First-principles data

Task: estimate the hybrid DFT (HSE06) result for Mg2HgSe3 in Cc.
Answer: calculated minimum direct band gap 2.20 eV and calculated SOC-corrected band gap 2.09 eV

Q: What does r²SCAN+rVV10 give for PtIn32As7P24 in Cmm2?
A: The density ρ is 5.10 g/cm^3, the signed distance to the hull of all other phases (positive above) is 48 meV atom⁻¹, the cohesive energy (E_coh) is 3.40 eV/atom and the total DOS at the Fermi energy is 0.12 per eV per atom.